According to RPBE on rescaled r2SCAN geometries, a free-standing 1.06 nm diameter [100] nanowire of Os2Al3 (space group I4/mmm) (20 atoms per repeat, as Al12Os8) (remark: this method missed its lab check on elements' work functions) has a work function of 4.16 eV.
According to r2SCAN+rVV10, the band of the rock of CH3 bonded to Si (mixed with the antisymmetric Si-C stretch of CH3 bonded to Si; the 3rd highest in wavenumber of 3 such; 2 modes per cell) at the reacting site after the step O-H* + SiMe3(NMe2) → O-SiMe3* + HNMe2 on α-cristobalite SiO2(101) with 2.4 OSiMe3 and 2.4 OH per nm² (1.6 nm² cell) (remark: such values missed their lab check in r2SCAN+rVV10; one of several forms of this termination; the product may have lower forms; less sure, as it couples to atoms that were held) has an ω_harm (lowest mode of the band) of 676 cm⁻¹ and a harmonic wavenumber of the highest mode in the band of 681 cm⁻¹.
At the HSE06 level, an O vacancy decorated with 2 H atoms in the interfacial region of Si4O5N2 on Si(001) (4.7 Å deep in a-Si4O5N2, measured from interface 1) (remark: one site in one model; the passivant doesn't stay bonded at the defect; the defect moves or rebonds away from this site; its rebonding leaves an atom further out short of a bond; this method missed its lab check) shows an isotropic 29Si hyperfine parameter at the most spin-polarized atom in charge state +3 of -1081.7 MHz.
According to HSE06, Ti_In near the a-HfO2/a-In3GaZn2O8 interface (distance to interface 2 = 0.9 Å, in a-In3GaZn2O8, O coordination number 6) (remark: one site in one model) has a net spin moment, q = 0 of 1 μB, a d_min of the Ti atom (bond to O, q = 0) of 1.921 Å, an IAO atomic charge of Ti for the defect in charge state 0 of 1.44 e and a maximum Hirshfeld spin moment on a single atom (Ti), charge state 0 of 0.90 μB.
According to rev-vdW-DF2, the band of the symmetric N-H stretch of hydrogen-bonded NH2 bonded to Si (6 modes per cell) at the reacting site before the step N-H* + HfCl4 → N-HfCl3* + HCl on (10-10)-oriented β-Si3N4 with 4.5 NH2 and 4.5 NH surface species per nm² (A_cell = 1.3 nm²) (remark: such values missed their lab check in r2SCAN+rVV10) has an intensity-weighted mean harmonic frequency of 3301 cm⁻¹.
According to r2SCAN+rVV10, Pca21-phase HfO2 doped with 3.12% Al and 3.12% Sc (cation-site basis) and containing 1.56% compensating O vacancies (O-site basis) (zero pressure, one Hf30AlScO63 SQS) has a mean static dielectric constant at fixed strain of 20.7, a static dielectric tensor component ε11 at fixed strain, with 1 along the long axis a of 18.4, a b-axis static k value at fixed strain of 22.3 and a clamped static relative permittivity along the polar axis c of 21.3.
According to ωB97M-V/SMD//B3LYP-D4, hydrolytic cleavage of the silicon–oxygen bond of the SiO2 model compound SiF3-OSiH3 by H3O⁺ in aqueous acid (1 M etchant, no further explicit water, associative path) (remark: this method missed its lab check; with so few waters the barrier may be far off) has a Δ‡G at 25 °C (greatest increase from the reactants or any preceding local minimum) of 109.9 kJ mol⁻¹, a base-10 logarithm of the per-bond Eyring rate in s⁻¹ at 25 °C and an etchant concentration of 1 mol L⁻¹ of -6.5 and a log_10 of the per-bond second-order Eyring rate constant (M⁻¹ s⁻¹) at 25 °C in the dilute limit of -6.5.
According to PBEsol on r2SCAN geometries, vacancy-mediated tungsten diffusion in NbSi2 (niobium silicide) (space group P6222) (on the Nb sublattice, in a pair with one Nb vacancy) (remark: the same calculation in r2SCAN missed its lab check) has an activation energy of diffusion at a fixed vacancy concentration of 5.21 eV.